Calculations on aluminum replacing gallium neighboring manganese replacing gallium in wurtzite gallium mononitride (P63mc, hexagonal) (charge +1, spin 3/2, about C1 symmetry, nucleus: Ga with 4 N at 1.94 to 2.00 Å, 3.2 Å from the atom with the most spin) with DD-PBE0 on HSE06 geometries yield a CQ(⁶⁹Ga) of 16.5 MHz and a net spin within the atom's Voronoi cell of 0.010 electrons.